Calculated properties

r²SCAN+rVV10 predicts that Al in place of Hf at the 180° domain wall on (010) in polar orthorhombic (Pca21) Hf0.5Zr0.5O2 (with the tetragonal pattern kept and the polar layers in register, cations ordered in planes that alternate along c, at -1% biaxial strain across the polar axis, charge -1, defect at (0, 0, 0) of the non-polar parent's cell, one defect per 53 Å² of wall, wall moving with oxygen staying in its cation tetrahedron) (remark: not checked against measurements; the wall slides freely from some places; uncorrected for its images' field, which can attract the wall) has an overall DW propagation barrier across the defect site (easier direction) of 0.461 eV and an overall barrier to wall passage through the defect, higher-barrier direction of 0.461 eV.